First-principles data

SOF₄⁻(g) → SOF₃⁻(g) + F(g)
functional: ωB97M-V//ωB97X-D3(BJ)
remark: not checked against measurements
dissociation energy (T = 0 K): 1.75 eV

gas-phase dissociation NbO(OMe)3⁻ → Nb(OMe)3⁻ + O
functional: ωB97M-V//ωB97X-D3(BJ)
remark: not checked against measurements
dissociation energy (T = 0 K): 7.57 eV